{"compound": "α-AlF3(01-12) with one added AlF3 unit", "system": "ligand transfer F* + Ga(NMe2)3 → NMe2* + GaF(NMe2)2, which hands NMe2 to the added Al atom (originally bonded to 5 F), 1.92 nm² cell", "method": "r2SCAN+rVV10", "remark": "the product has a lower form", "bond length of the newly formed N–Al bond in the product state [Å]": 1.75}